LiF(100), ligand transfer F* + In(CH3)3 → CH3* + InF(CH3)2, which hands CH3 to a top Li atom (originally bonded to 5 F), 1.18 nm² supercell; r2SCAN+rVV10 (remark: not checked against measurements; the ligand ends on another atom); reaction energy at infinite separation of both reactants and products: 2.27 eV
the reaction SiF2N(CH3)2* → SiFN(CH3)2* + F* on Mo/Si-terminated tetragonal MoSi2(110); optB88-vdW//rev-vdW-DF2 (remark: not checked against measurements); reaction energy E_rxn, non-interacting separate adsorbates: 0.66 eV
cyclo[CCCH2CH2CCH(O)CH2CH2]* + O* → cyclo[CCCH2CH2CH(O)CCH2CH]* + OH* on Ir(100); rev-vdW-DF2 (remark: not checked against measurements); reaction energy E_rxn, non-interacting separate adsorbates: -0.29 eV
Cu(CH3CH(CH2)CH3)* → Cu* + CH3CH(CH2)CH3* on the Al/Cu-terminated θ-CuAl2(101) surface; RPBE//rev-vdW-DF2 (remark: this method puts whole depositions too far uphill; a bond is so stretched that an adsorbate may be little more than its pieces); reaction energy E_rxn, non-interacting separate adsorbates: -0.43 eV
hydrogenated amorphous carbon (a-C:H) with 36% H (modelled as C96H54), reaction C-C + HBr → C-Br + H-C of one molecule with one C-C bond, at one 1.57 Å bond picked as typical, with the attacked C bonded to 1 H and 3 C, and the leaving C to 4 C at angles of 98°, 104° and 121° to the bond; r2SCAN on r2SCAN+rVV10 geometries (remark: the same calculation in r2SCAN+rVV10 missed its lab check on reaction energies; the glass is a bond-switching model; the product is barely a minimum); energy change on reaction, starting from the free gas and the gas-free glass (negative when favoured): 4.51 eV
CH3CH2OH(ads) → CH2CH2OH(ads) + H(ads) on Ru(0001) with 0.6 nm⁻² of preadsorbed para-cymene, 1.59 nm² cell, cymene: p-cymene; optB88-vdW//rev-vdW-DF2 (remark: not checked against measurements); reaction energy E_rxn, non-interacting separate adsorbates: -0.02 eV
the reaction Al(CH3CH(CH2)CH3)2(acac)* → Al(CH3CH(CH2)CH3)(acac)* + CH3CH(CH2)CH3* on Al/Ru-terminated RuAl(110), acac: acetylacetonate; r2SCAN+rVV10//rev-vdW-DF2 (remark: this method puts whole depositions too far uphill; the slab's lower magnetic state isn't used); reaction energy E_rxn, non-interacting separate adsorbates: -0.77 eV
Hf(N(CH3)2)3(NH3)(ads) → Hf(N(CH3)2)3(ads) + NH3(ads) on the Hf/N-terminated HfN(100) surface; rev-vdW-DF2 (remark: this method puts whole depositions too far uphill); reaction energy E_rxn, non-interacting separate adsorbates: -0.51 eV
β-ZrF4(100) surface, ligand transfer F* + CH3COOH → CH3COO* + HF, which hands CH3COO to a top Zr atom (originally bonded to 6 F), 1.54 nm² supercell; HSE06-D3(BJ)//r2SCAN+rVV10 (remark: not checked against measurements; the product has a lower form); reaction energy at infinite separation of both reactants and products: 0.29 eV; E_des of the gaseous product: 0.84 eV
the reaction H2* → 2 H* on Rh(111) precovered with 2.5 Me-amd per nm², 1.57 nm² cell, Me-amd: N,N'-dimethylacetamidinate; r2SCAN+rVV10//rev-vdW-DF2 (remark: not checked against measurements; it may split as it lands; the slab's lower magnetic state isn't used); reaction energy E_rxn, non-interacting separate adsorbates: -0.71 eV
CH3OH(ads) → CH3O(ads) + H(ads) on Mo(110) at a CH2CHCHCH2 precoverage of 1.8 nm⁻², supercell area of 1.12 nm²; r2SCAN+rVV10//rev-vdW-DF2 (remark: not checked against measurements; the layer has a lower arrangement that the search missed); reaction energy E_rxn, non-interacting separate adsorbates: -1.82 eV
hydroxylated α-Al2O3(0001), with 15.3 bridging OH per nm², reaction O-H* + O-SiH(NMe2)2* → (O)2SiH(NMe2)* + HNMe2 (later ligand exchange; following O-H* + SiH(NMe2)3 → O-SiH(NMe2)2* + HNMe2; the grafted Si is bonded to one O of the surface), 1.37 nm² cell; RPBE//r2SCAN+rVV10 (remark: not checked against measurements; other bonds change too); ΔE_rxn (separated products): -0.29 eV
the reaction SiFCH3* → CH3* + SiF* on Ni/Si-terminated NiSi(010) (axes b < a < c); rev-vdW-DF2 (remark: not checked against measurements); reaction energy E_rxn, non-interacting separate adsorbates: -0.39 eV
reaction Ni(tmeda)Cl2* → Ni(CH3N(CH3)CH2CHN(CH3)CH3)Cl2* + H* on Al-terminated NiAl(100), tmeda: tetramethylethylenediamine; rev-vdW-DF2 (remark: this method puts whole depositions too far uphill); reaction energy E_rxn, non-interacting separate adsorbates: -0.35 eV
surface step Al(C2H5)3* + CuI* → Al(C2H5)3I* + Cu* on the Al/Cu-terminated (001) surface of η2-CuAl, indexed with b < c < a; RPBE//rev-vdW-DF2 (remark: this method puts whole depositions too far uphill); reaction energy E_rxn, non-interacting separate adsorbates: 0.49 eV
the reaction SiHOCH(CH3)2* → CH3CH(CH3)O* + SiH* on Si/Ti-terminated Ti5Si3(0001); optB88-vdW//rev-vdW-DF2 (remark: not checked against measurements; the program warned about an electronic state); reaction energy E_rxn, non-interacting separate adsorbates: -0.96 eV
surface reaction Si3H8(a) → SiH3SiHSiH3(a) + H(a) on the Si termination of TiSi(210) (unit cell axes b < c < a); RPBE//rev-vdW-DF2 (remark: not checked against measurements; an adsorbate has partly split); reaction energy E_rxn, non-interacting separate adsorbates: -0.31 eV
surface reaction CH2OH(a) → HCHO(a) + H(a) on the Si termination of HfSi(210) (unit cell axes b < c < a); rev-vdW-DF2 (remark: not checked against measurements); reaction energy E_rxn, non-interacting separate adsorbates: -0.76 eV
AlN(10-10) passivated with a single NH2 on every outermost Al and a single H on every outermost N, etch step *Al + *NH2 + HI(g) → *Al-I + NH3(g) (HI turning NH2 into NH3), cell area 0.93 nm²; r2SCAN+rVV10 (remark: not checked against measurements); energy of reaction for infinitely separated reactants and products: -0.62 eV; reaction energy from separated reactants to separated products at the most favorable site found: -0.70 eV
clean GaSb(110), reaction As(CH3)3(g) → As(CH3)2* + CH3* (dissociative adsorption; As(CH3)2 goes to the Sb atom and CH3 to the Ga atom) at two bonded surface atoms (bare Ga and bare Sb), 1.58 nm² cell; r2SCAN+rVV10 (remark: not checked against measurements; one fragment hasn't reached its own site; other bonds change too); product energy referenced to the separated reactants: 1.21 eV
H loss from adsorbed SiH4 to give SiH3* and H* on the Co/Si termination of CoSi(100) after preadsorption of 3.4 CO/nm², supercell area of 1.17 nm²; optB88-vdW//rev-vdW-DF2 (remark: not checked against measurements; it may split as it lands); reaction energy E_rxn, non-interacting separate adsorbates: -0.21 eV
β-phase Si3N4(0001) at coverages of 6.0 NH2 nm⁻² and 6.0 NH nm⁻², reaction N-H* + N-Ti(NMe2)3* → (N)2Ti(NMe2)2* + HNMe2 (later ligand exchange; following N-H* + Ti(NMe2)4 → N-Ti(NMe2)3* + HNMe2; the grafted Ti is bonded to one NH of the surface), cell area 1.50 nm²; HSE06-D3(BJ)//r2SCAN+rVV10 (remark: not checked against measurements); reaction energy at the most stable site found, to the separated products: 0.49 eV
loss of SiH3 from adsorbed SiH3CH3, giving CH3* and SiH3*, on Si-terminated Mo3Si(110) already carrying 3.7 PF3 per nm², supercell area of 1.35 nm²; rev-vdW-DF2 (remark: not checked against measurements; the layer rearranges into a higher form than its reference, and a lower one may exist); reaction energy E_rxn, non-interacting separate adsorbates: 0.35 eV
Ta(CH3O)4(NH)* + H* → Ta(CH3O)3(NH)* + CH3OH* on the N-terminated ε-TaN(10-11) surface; r2SCAN+rVV10//rev-vdW-DF2 (remark: this method puts whole depositions too far uphill); reaction energy E_rxn, non-interacting separate adsorbates: 0.71 eV
amorphous hydrogenated silicon carbide (a-SiC:H) containing 42 at.% hydrogen (Si40C44H60 model), reaction Si-Si + CH3OH → Si-OCH3 + H-Si of one molecule with one Si-Si bond, arithmetic mean across 3 typical bonds; PBE0-D3(BJ) on r2SCAN+rVV10 geometries (remark: the same calculation in r2SCAN+rVV10 missed its lab check on reaction energies; the glass is a bond-switching model; many such bonds gave no path); energy change on reaction, starting from the free gas and the gas-free glass (negative when favoured): 0.61 eV
densified non-crystalline SiO2, reaction Si-O + HCl → Si-Cl + H-O of one molecule with one Si-O bond, representative scissile bond of 1.63 Å, attacked Si center 4-fold coordinated by O, departing O 2-fold by Si with a bond angle of 124°; r2SCAN on r2SCAN+rVV10 geometries (remark: the same calculation in r2SCAN+rVV10 missed its lab check on reaction energies; the glass is a bond-switching model; the attacked bond doesn't fully break); energy change on reaction, starting from the free gas and the gas-free glass (negative when favoured): 2.14 eV
H/Ge(110) at a coverage of one H on every top-layer Ge atom, etch step (*Ge)(*GeH)2Ge• + FNO(g) → (*Ge)(*GeH)2GeF + NO(g) (the dangling bond taking F from FNO), cell area 1.36 nm²; HSE06-D3(BJ)//r2SCAN+rVV10 (remark: not checked against measurements); energy of reaction for infinitely separated reactants and products: -2.10 eV; reaction energy from separated reactants to adsorbed products: -2.22 eV; desorption energy of the gas-phase product: 0.12 eV
the reaction CCHCH2O* + O* → CCHCHO* + OH* on Pt(111); RPBE//rev-vdW-DF2 (remark: not checked against measurements); reaction energy E_rxn, non-interacting separate adsorbates: -0.63 eV
SrTiO3 in the amorphous state, reaction Ti-O + HCl → Ti-Cl + H-O of one molecule with one Ti-O bond, at a representative 1.8 Å Ti–O bond, attacked Ti coordinated by 4 O, leaving O by 1 Ti and 3 Sr at 109°, 114° and 124° to the bond; rev-vdW-DF2 on r2SCAN+rVV10 geometries (remark: the same calculation in r2SCAN+rVV10 missed its lab check on reaction energies; a learned potential made the glass; other bonds change too; the search is unsure in glasses with a metal; the molecule falls apart with no barrier; the attacked bond doesn't fully break; includes a lasting rearrangement of the glass); energy change on reaction, starting from the free gas and the gas-free glass (negative when favoured): 0.47 eV
diamond(111), with one H on each top C atom, etch step (*C)3CH + H2O(g) + H2O(g) → (*C)3C(OH) + H2(g) + H2O(g) (H2O replacing H, with a second H2O as the proton's relay), 0.88 nm² cell; r2SCAN+rVV10 (remark: not checked against measurements); energy of reaction for infinitely separated reactants and products: 0.82 eV
decomposition of CH2CHCCH* into CH2CHCC* and H* over Si/Ti-terminated TiSi2(131) in the C54 phase (lattice constants ordered a < b < c); optB88-vdW//rev-vdW-DF2 (remark: not checked against measurements); reaction energy E_rxn, non-interacting separate adsorbates: 0.31 eV
elementary step Al(Me-amd)(C2H5)* → Al(C2H5)* + Me-amd* on the Al-terminated Ni2Al3(10-11) surface, Me-amd: N,N'-dimethylacetamidinate; rev-vdW-DF2 (remark: this method puts whole depositions too far uphill); reaction energy E_rxn, non-interacting separate adsorbates: 0.00 eV